We ran DFT-r2SCAN on Ca3RuO5 (P21) (remark: the magnetic order is undecided) and found that its largest atomic magnetic moment is 1.09 Bohr magnetons, its saturation magnetization is 0.19 T and its FM stabilisation energy against the most favourable competing order is 1 meV per magnetic atom.